First-principles data

KTaO3 crystallized in a perovskite lattice, (110) film at +2% biaxial strain, space group Cmm2 / r²SCAN+rVV10 (remark: not checked against measurements) / mean bond length of K 2.837 Å / shortest bond of K 2.779 Å / effective coordination number of K 11.9 / largest displacement of K from its ideal site 0.06 Å / mean bond length of Ta 1.997 Å / shortest bond of Ta 1.917 Å